DFT results

Co9TiTa2 (P-3m1), +3% biaxial strain in the (0001) plane
functional: WC
density of states within about 0.4 eV of the Fermi level: 1.311 states/eV per atom